Calculated properties

Within r2SCAN+rVV10 with HSE06 band edges, Ir on Ga's site in GaAlSb2 (P-4m2) (an ordered alloy) (remark: a lower state may be missing) is found to have a ZPL of the conduction-band-to-defect transition (initial charge state +1) of 0.65 eV. Within PBEsol on r2SCAN geometries, Al-site Co in ScAl (Pm-3m) (remark: not checked against measurements) is found to have a Co impurity formation energy, referenced to bulk Co and bulk Al of 0.38 eV. Fe on Mo's site at the ⟨100⟩ edge dislocation in Mo (Im-3m) (Burgers vector ⟨100⟩, line along ⟨011⟩, glide plane (011), one defect per 8.9 Å of line) was studied in DFT (PBEsol), where its d_NN(Fe) in the bulk equals 2.70 Å, its Löwdin atomic charge on Fe (bulk) equals 0.49 e and its Hirshfeld μ(Fe), bulk site equals 2.29 μB. A pair made of As-site Se and a vacancy on the Ga sublattice in GaAs (charge -1, spin 1/2, about Cs symmetry, nucleus: As with 4 Ga at 2.45 to 2.47 Å, 4.15 Å from the atom with the most spin, mean of 2 alike) was studied in hybrid DFT (HSE06) (remark: probably depends on the cell's size; the isotropic part lacks core polarization; in a test radical the isotropic part was over 25% off the all-electron value), where its A_iso(⁷⁵As) equals 8.55 MHz and its axial hyperfine interaction parameter b for ⁷⁵As (where A∥ = a + 2b) equals 9.90 MHz. An In atom (bonded to 5 O; 3.03 Å from the defect) at an O vacancy holding one H (charge +1; as H on metal; the missing O was bonded to 1 In and 2 Zn; nearest metals Zn at 1.7 Å, Zn at 1.7 Å, Zn at 2.8 Å, In at 3.0 Å and In at 3.3 Å) in amorphous In-Ga-Zn oxide (In:Ga:Zn = 1:1:4) was studied in DFT (r2SCAN) (remark: such values missed their lab check, which had only other elements; a learned potential made the glass; includes a lasting rearrangement of the glass), where its ¹¹⁵In nuclear quadrupole coupling constant (C_Q) equals 229 MHz and its EFG asymmetry parameter η equals 0.26. Within PBEsol on HSE06 geometries, W on Hf's site next to a vacancy of O in monoclinic HfO2 (P21/c) (charge 0, spin 1, on the O site with 4 Hf at a mean 2.20 Å, about C1 symmetry, nucleus: Hf with 6 O at 2.02 to 2.24 Å, 3.36 Å from the atom with the most spin) (remark: hardly checked against measurements for such a metal; the isotropic part lacks core polarization) is found to have an isotropic hyperfine coupling constant of ¹⁷⁷Hf of -7.19 MHz and a ¹⁷⁷Hf anisotropic hyperfine parameter b (A∥ = a + 2b) of -0.38 MHz. the first TS of Hf-O cleavage (HfO₂ cluster model Hf(OH)F₂-OHf(OH)₃, etching species F⁻, aqueous) (3 further explicit waters, etchant at 1 mol/L, a path on which the metal first binds the new group; at this point: Hf-F forms) was studied in B3LYP-D4/C-PCM, where its Hf–O distance to the leaving group equals 2.143 Å, its modulus of the imaginary frequency ω_i equals 88 cm⁻¹, its forming Hf–F bond distance equals 3.372 Å and its bond angle between the attacking and departing groups equals 90 degrees. Within DFT (r2SCAN), interstitial Mg diffusion in MoN (Pnma) (axes b < c < a) (remark: not checked against measurements; the perfect host can distort, which makes this less sure) is found to have a migration barrier E_m (∥ [010]) of 1.74 eV, an activation energy for migration in three dimensions of 2.50 eV and a formation energy of the highest transition state for Mg migration, referenced to bulk Mg of 8.95 eV. O-site Cl in bixbyite Y₂O₃ (charge -1, spin 1, about C1 symmetry, nucleus: Y with 5 O at 2.18 to 2.45 Å and 1 Cl at 2.66 Å, with the most spin) was studied in hybrid DFT (HSE06), where its atomic spin population (Voronoi partitioning) equals 0.271 electrons, its N_s↑ − N_s↓ in the atom's PAW sphere equals 0.020 electrons, its N_p↑ − N_p↓ in the atom's PAW sphere equals 0.040 electrons, its d-projected spin magnetization within the atom's PAW sphere equals 0.133 electrons and its f-orbital spin population in the atom's PAW sphere equals 0.004 electrons. Within transition-state theory with Eckart tunneling on PBE0-D3(BJ)//ωB97X-D3(BJ), the gas-phase abstraction Rh(MeCp)(chd) + NH2 → Rh(cyclo[CH2CHCHCHCHCH])(MeCp) + NH3 (chd: 1,3-cyclohexadiene) (remark: not checked against measurements; overstated, as the saddle lies below the reactants) is found to have a log10 of the high-pressure-limit rate constant (cm³ molecule⁻¹ s⁻¹) at 100 °C of -12.9, a log10 of the high-pressure-limit rate constant (cm³ molecule⁻¹ s⁻¹) at 200 °C of -13.0, a log10 of the high-pressure-limit rate constant (cm³ molecule⁻¹ s⁻¹) at 300 °C of -13.0 and a log10 of the high-pressure-limit rate constant (cm³ molecule⁻¹ s⁻¹) at 400 °C of -12.9. Ti migration by the interstitial mechanism in NbSi2 (P6222) was studied in DFT (r2SCAN), where its titanium Bader net charge in the minimum-energy state equals 0.96 e, its Ti magnetic moment in the lowest-energy configuration equals 0 μB, its defect relaxation volume in the ground state equals 20.2 Å3, its shortest Ti-Si distance in the lowest-energy state equals 2.33 Å and its shortest Ti-Nb distance in the lowest-energy state equals 2.55 Å. Within HSE06 ΔSCF on r2SCAN+rVV10 geometries, a C atom (in C2H2F3O2; bonded to H, 2 O and C) of reacted CF3COOH (turned into C2H2F3O2 (with H from the slab, on Si)) on hydrogen-passivated Si(111) surface with one H per outermost Si atom (adsorption density 0.87 nm⁻²) (remark: other products may be lower) is found to have a C 1s binding energy (referenced to the vacuum level of the adsorbate-free surface, calibrated to one measured line) of 293.34 eV. Within binary-encounter-Bethe (BEB) theory on G0W0 levels//ωB97X-D3(BJ), gaseous MoO2Cl(OtBu) (name: (tert-butoxo)chlorodioxomolybdenum) (remark: not checked against measurements) is found to have a rate coefficient for ionization by electron impact (Maxwell–Boltzmann distribution, k_BT_e = 2 eV) of 2.7e-16 m³/s, a rate coefficient for ionization by electron impact (Maxwell–Boltzmann distribution, k_BT_e = 3 eV) of 2.9e-15 m³/s, a rate coefficient for ionization by electron impact (Maxwell–Boltzmann distribution, k_BT_e = 5 eV) of 2.4e-14 m³/s and a rate coefficient for ionization by electron impact (Maxwell–Boltzmann distribution, k_BT_e = 10 eV) of 1.4e-13 m³/s. Within DFT (r2SCAN), an O atom (bonded to 1 In, 1 Ga and 2 Zn; 2.72 Å from the defect) at an O vacancy (charge 0; the missing O was bonded to 2 In, 1 Ga and 1 Zn; nearest metals In at 2.3 Å, In at 2.4 Å, Zn at 2.5 Å, Ga at 3.0 Å and Zn at 3.2 Å) in amorphous 2:1:3 indium-gallium-zinc oxide (remark: such values missed their lab check; a learned potential made the glass; the sign means little, as η is near 1) is found to have a ¹⁷O quadrupole coupling constant (C_Q) of -2.49 MHz and an EFG asymmetry parameter η of 0.93. a near-interface In vacancy at Al₂O₃ on cation-terminated In₀.₅Ga₀.₅As(001) (9.3 Å into the In0.5Ga0.5As from interface 2, the lower cation-terminated (001) face of In0.5Ga0.5As against Al2O3, at a site bonded to 4 As) was studied in hybrid DFT (HSE06) (remark: one site in one model; one charge is only metastable; the defect moves or rebonds away from this site; not converged with the cell's size; this method missed its lab check), where its ε(+1/0) − E_VBM, In₀.₅Ga₀.₅As equals 0.69 eV, its E_c − E(+1/0), In₀.₅Ga₀.₅As equals -0.17 eV, its +1/0 trap level above the valence band edge of amorphous Al₂O₃ equals 2.57 eV and its (+1/0) charge transition level below the CBM of amorphous Al₂O₃ equals 2.87 eV. A Zn atom (bonded to 4 O; 3.61 Å from the defect) at an O vacancy with one H 2.5 Å away (charge -1; as H on metal; the missing O was bonded to 1 Ga and 3 Zn; the metals nearest to the vacant site are Ga at 1.6 Å, Zn at 1.6 Å, Zn at 1.7 Å, Zn at 2.5 Å and Ga at 3.2 Å) in a-Ga-Zn-O (cation ratio Ga:Zn = 1:5) was studied in DFT (r2SCAN) (remark: not checked against measurements; a learned potential made the glass; metals trap two of the electrons, and in HSE06 such forms are almost never as stable as charge +1; without the cell's charged background, about 0.2 eV higher per unit of positive charge; with the core hole its sign may differ), where its initial-state contribution to the Zn 1s binding energy shift from the average over Zn atoms in the defect-free film equals -0.21 eV and its ΔE_B(Zn 1s, initial state) with respect to the same site in the defect-free cell equals 0.15 eV. F on N's site (in the electrode's outer plane; nearest its centre are F at 0.0 Å, Ti at 2.3 Å and Ti at 2.3 Å) in a stack of monoclinic HfO2(010) between TiN(001) electrodes was studied in PBEsol on r2SCAN geometries (remark: atoms' shifts narrowly missed their lab check; one small model of the interface; the stack has a lower, rebuilt form), where its average initial-state N 1s BE shift due to the defect for the 3 atoms in the higher-valued of 2 groups 3.0 Å from its center equals 0.11 eV, its mean initial-state O 1s core-electron binding energy shift (ΔCEBE) induced by the defect on 2 atoms lying 3.1 Å from its centre equals 0.12 eV and its change in initial-state N 1s binding energy caused by the defect at one atom 3.1 Å from its centre equals 0.04 eV. Zn-site Ge in zinc-blende ZnS (total spin moment of 0 μB in the +2 charge state and 1 μB in the +1 charge state) was studied in DD-r2SCAN (remark: from an extrapolated curve; such barriers missed their lab check, and real ones can be far lower), where its classical barrier to electron trapping by the defect in charge state +2, from configuration-coordinate curves equals 0.57 eV. An In atom (bonded to 5 O; 3.37 Å from the defect) at interstitial H (charge -1; as H on metal; nearest metals Zn at 1.7 Å, Zn at 1.8 Å, Zn at 2.9 Å, Zn at 2.9 Å and In at 3.1 Å) in amorphous 5:1:6 indium-gallium-zinc oxide was studied in HSE06 on r2SCAN geometries (remark: such values missed their lab check, which had only other elements; a learned potential made the glass; usually not the lowest form at this charge; the sign means little, as η is near 1), where its ¹¹⁵In nuclear quadrupole coupling constant (C_Q) equals 202 MHz. An added N atom (bonded to 3 C at 1.57 to 1.58 Å; 1.1 Å into the 4H-SiC from the interface at the Si face (0001) of 4H-SiC) at a Si dangling bond (backed by three C) with N in place of the Si (charge 0; 1.1 Å into the 4H-SiC from the interface at the Si face (0001) of 4H-SiC) in a stack of 4H-SiC slab with SiO₂-covered polar surfaces was studied in hybrid DFT (HSE06) (remark: one small model of the interface), where its IAO partial charge on N in the ground state equals -0.27 e. Within HISS, a Ge DB (three Ge back bonds) with the DB atom replaced by B near the GeO₂/Ge(001) interface (0.8 angstroms inside the germanium from interface 1) (remark: one site in one model; not checked against measurements) is found to have a passivation reaction energy (negative if exothermic) exchanging atoms with α-rhombohedral B and Ge (Fermi level at mid-gap of Ge) of 1.00 eV. wurtzite AlN with Be on 8.33% of the cation sites and Zr on 8.33% of the cation sites (stress-free, one quasi-random Al40Be4Zr4N48 cell, uniform polarization reversal through the layered hexagonal structure) was studied in DFT-LDA (remark: not checked against measurements), where its energy barrier to polarisation reversal, ΔE_b equals 144.0 meV per formula unit, its ΔE(reversed − initial), same dopant site occupancy equals -5.5 meV per formula unit and its switched charge density along c divided by two (P_s) equals 126.9 μC/cm². Ca on Al's site next to Hf on Al's site in alpha-Al2O3 (R-3c) (charge +1, spin 1/2, about C1 symmetry, nucleus: Al with 6 O at 1.80 to 2.01 Å, 1.97 Å from the atom with the most spin) was studied in DD-PBE0 on HSE06 geometries, where its ²⁷Al quadrupolar coupling constant equals 4.73 MHz and its atomic spin population (Voronoi partitioning) equals -0.008 electrons. antimony on Si sites in the tetragonal WSi₂(110) / N-terminated TiN(111) coincidence interface (A = 0.71 nm² per solute, coincidence lattice of 4:9 surface meshes, azimuthal rotation 0.2°, TiN strained by 1.2% and 0.4%) was studied in RPBE (remark: not checked against measurements; an idealized interface, with no sites tried inside the TiN), where its segregation energy at the most stable site, relative to a substitutional site in bulk WSi₂ (negative = favorable segregation) equals -1.82 eV. An interstitial P atom in Zn₂SnO₄ (P4₁22) was studied in r2SCAN with HSE06 band edges (remark: a lower state may be missing; an unsure finite-size correction; the host's gap may be too narrow), where its transition level ε(5+/3+) measured from the VBM equals 1.94 eV and its transition level ε(5+/3+) measured down from the CBM equals 1.33 eV. Within DFT (PBEsol), Si diffusion along the coincidence interface of Rh(111) with bcc Ta(110) (CSL-type match of 6:5 surface cells, in-plane rotation 19.5°, Ta strain -0.4% and -2.4%) (remark: the same calculation in r2SCAN missed its lab check; an idealized interface; metastable, as the host can rebuild around the defect) is found to have a segregation energy relative to the most stable site in bulk Rh (negative = favourable) of -0.10 eV. A W atom (bonded to 6 C) of intact adsorbed W(CO)6 on clean AlN(10-10) surface (adsorption density 1.08 nm⁻²) was studied in r2SCAN ΔSCF on r2SCAN+rVV10 geometries (remark: its lab check passed, but had no case like this; its calibration, in a metal, may not carry over; at best metastable, as a reacted form is lower; a bond of the surface opens; less sure for a transition metal in a compound), where its W 4f7/2 binding energy (referenced to the vacuum level of the adsorbate-free surface, calibrated to one measured line) equals 35.56 eV. Within r2SCAN with HSE06 band edges, an interstitial Au atom in BN (F-43m) (remark: a lower state may be missing; a further charge may be stable; the guest may have taken a host atom's site) is found to have a minimum stable charge q_min of -1 e. Within LAK on r2SCAN geometries, a Zn atom (bonded to 4 O; 2.96 Å from the defect) at an O vacancy (charge +2; the missing O was bonded to 2 In and 1 Ga; nearest metals Ga at 2.2 Å, In at 2.3 Å, In at 2.4 Å, Zn at 3.0 Å and In at 3.0 Å) in amorphous 4:1:1 indium-gallium-zinc oxide (remark: such values missed their lab check; a learned potential made the glass; includes a lasting rearrangement of the glass) is found to have a ⁶⁷Zn C_Q of 28.3 MHz. an extra Co atom in amorphous Ta2O5 (charge +2, mean over cells) was studied in r2SCAN+rVV10 on r2SCAN geometries (remark: not checked against measurements; a learned potential made the glass), where its effective migration barrier over 10 Å, measured from the lowest site equals 1.42 eV. gaseous Ru(CO)3(NH3) (name: amminetricarbonylruthenium) was studied in binary-encounter-Bethe (BEB) theory on G0W0 levels//ωB97X-D3(BJ) (remark: not checked against measurements), where its total electron-impact ionization cross section at 8 eV equals 0.190 Å², its total electron-impact ionization cross section at 10 eV equals 1.25 Å², its total electron-impact ionization cross section at 12 eV equals 2.39 Å², its total electron-impact ionization cross section at 15 eV equals 3.97 Å², its total electron-impact ionization cross section at 20 eV equals 7.72 Å² and its total electron-impact ionization cross section at 30 eV equals 13.4 Å². Within DFT (r2SCAN), an O atom (bonded to 4 In; 3.10 Å from the defect) at an O vacancy holding one H (charge -1; as H on metal; the missing O was bonded to 3 In; nearest metals In at 2.1 Å, In at 2.2 Å, In at 2.3 Å, Zn at 3.1 Å and Zn at 3.2 Å) in amorphous In-Zn oxide (In:Zn = 1:1) (remark: not checked against measurements; a learned potential made the glass; it may ionize in a larger cell; metals trap two of the electrons, and in HSE06 such forms are almost never as stable as charge +1; without the cell's charged background, about 0.2 eV higher per unit of positive charge; with the core hole its sign may differ) is found to have an initial-state contribution to the O 1s binding energy shift from the average over O atoms in the defect-free film of 0.02 eV and a ΔE_B(O 1s, initial state) with respect to the same site in the defect-free cell of 0.04 eV.